DFT results

formula, space group, system, theory, result
Li4SrSe2I2, P4/mmm, +2% uniaxial strain along [110], HSEsol, computed band gap 3.00 eV
tribarium tungstate, "Fm-3m, cubic", -, GGA-PBEsol, atomic volume 17.0 Å3/atom